Calculated properties

Formula  Space group  System  Theory  Remark  Result
α-Al₂O₃  R3̄c  Pd atom occupying an Al lattice site (PdAl), lowest formation energy configuration for each q  DD-r²SCAN  the supercell may bias an open shell's anisotropy; not checked against measurements  strain derivative of the defect formation energy, dE_f/dε, for biaxial tension in the (001) plane, q = -1, EF at the VBM -389 meV/%; formation energy strain slope, uniaxial tension ∥ [100], q = -1, EF − E_VBM = 0 -137 meV/%
amorphous InGaZnO4 of low density (4.75 g/cm³)  -  Zn atom (bonded to 4 O; 2.97 Å from the defect) at interstitial H (charge +1; as a hydroxyl; nearest metals Ga at 2.6 Å, In at 2.8 Å, Ga at 2.9 Å, Zn at 3.0 Å and Zn at 3.4 Å)  r2SCAN meta-GGA  not checked against measurements; a learned potential made the glass; without the cell's charged background, about 0.2 eV higher per unit of positive charge; with the core hole its sign may differ  Zn 1s binding energy shift in the initial-state approximation, relative to the Zn mean in the pristine film 0.37 eV; defect-induced initial-state shift in the Zn 1s binding energy of the same atom 0.55 eV
gas-phase reaction Si(CH3)3(OCH3) + Si(OH)(OSiH3)3 → Si(CH3)3(OSi(OSiH3)3) + CH3OH  -  second reactant: a molecular model of a lone silanol; surface modeled: silica  ωB97X-D3(BJ)  -  entropy change from separated reactants to the transition state on the singlet potential energy surface at 298 K and 1 bar -226.6 J/(mol K); zero-point vibrational energy contribution to the enthalpy of activation from separated reactants along the singlet path 6.3 kJ/mol
gas-phase reaction Ag(dmap) + H2O → Ag(OH) + Hdmap  -  dmap: 1-dimethylamino-2-propoxo  r²SCAN-D4//PBE0-D3(BJ)  not checked against measurements; the saddle lies below the separated products; the reactants first form a complex; the barrier from the reactants' complex may be much higher  single-step enthalpy barrier at 298 K from separated reactants -70.2 kJ/mol
WSi2  I4/mmm  C11b structure, in tension along [100], other stresses relaxed  r2SCAN meta-GGA  -  [010] lateral strain at a longitudinal tensile strain of 1% -0.2 %; [010] lateral strain at a longitudinal tensile strain of 2.5% -0.6 %; [010] lateral strain at a longitudinal tensile strain of 5% -1.1 %; [010] lateral strain at a longitudinal tensile strain of 7.5% -1.6 %; [010] lateral strain at a longitudinal tensile strain of 10% -2.2 %; [010] lateral strain at a longitudinal tensile strain of 12.5% -2.8 %
amorphous HfO₂ with 6.7 × 10¹⁴ F atoms/cm²  -  full inhibitor layer of aniline (bound by aniline → aniline*), inhibitor coverage 3.3 nm⁻² (molecules), 1.19 nm² cell  ωB97M-V//r²SCAN+rVV10  r2SCAN+rVV10 missed its lab check on layers' densities and losses; one patch of a glass that a learned potential made; the slab has a lower form  mean ΔE_rxn per molecule -1.53 eV; reaction energy of putting back the most weakly held molecule -1.13 eV
formation of [SnCl(H₂O)₃]⁺ from [Sn(H₂O)₅]²⁺ and Cl⁻ in aqueous solution with release of 2 H₂O  -  -  ωB97M-V/C-PCM//B3LYP-D4 with no outer waters  the same calculation in ωB97M-V/SMD missed its lab check  log₁₀ K_bind (25 °C) 11.8
CHCCHC adsorbed on the Ru(0001) surface  -  -  rev-vdW-DF2  -  Bader charge on the adsorbate (net) -0.95 e; ΔΦ upon adsorption (1 adsorbate per 1.02 nm²) -0.44 eV; highest harmonic vibrational frequency of the adsorbate 3046 cm-1
(100)-oriented orthorhombic Hf₀.₅Zr₀.₅O₂ on amorphous SiO₂  -  Hf atom (bonded to 7 O at 2.09 to 2.21 Å and 1 H at 2.46 Å; bonded to the added H; 4.0 Å into the orthorhombic Hf0.5Zr0.5O2 from the interface) at interstitial H (charge -1; 3.4 Å into the orthorhombic Hf0.5Zr0.5O2 from the interface) in a stack  PBEsol ΔSCF on HSE06 geometries  atoms' shifts narrowly missed their lab check; one small model of the interface; the alloy is an ordered stand-in; the frozen core made Hf's shifts 21% too large in test molecules  ΔEB(Hf 4f) relative to the same atom in the defect-free system -0.22 eV; Hf 4f binding-energy shift excluding final-state screening, vs. the same atom with no defect -0.17 eV; final-state (screening) contribution to the Hf 4f binding energy shift relative to the same atom in the defect-free structure -0.05 eV
amorphous In-Ga-Zn-O (In:Ga:Zn = 1:1:4)  -  O atom (bonded to 2 In and 2 Zn; 3.61 Å from the defect) at interstitial H (charge -1; as a hydroxyl; nearest metals Ga at 2.5 Å, Zn at 2.6 Å, Zn at 2.6 Å, In at 2.6 Å and Zn at 2.7 Å)  HSE06 on r²SCAN geometries  such values missed their lab check; a learned potential made the glass; it may ionize in a larger cell; metals trap two of the electrons, and in HSE06 such forms are almost never as stable as charge +1  ¹⁷O C_Q 1.96 MHz
amorphous In-Ga-Zn-O (In:Ga:Zn = 1:3:2)  -  O atom (bonded to 2 In and 1 Ga; 3.11 Å from the defect) at interstitial H (charge +1; as a hydroxyl; nearest metals Ga at 2.3 Å, Zn at 2.7 Å, In at 2.7 Å, Ga at 2.9 Å and In at 2.9 Å)  HSE06 on r²SCAN geometries  such values missed their lab check; a learned potential made the glass  ¹⁷O C_Q 6.00 MHz
4-layer stack of GaSe in AbbA BccB CaaC AbbA stacking  -  registry given bottom first, anions in caps  HSE06 on r²SCAN+rVV10 geometries  not checked against measurements  proportion of the conduction-band-edge state localised in layer 1 from the bottom 22 %; proportion of the conduction-band-edge state localised in layer 2 from the bottom 33 %; proportion of the conduction-band-edge state localised in layer 3 from the bottom 29 %; proportion of the conduction-band-edge state localised in layer 4 from the bottom 16 %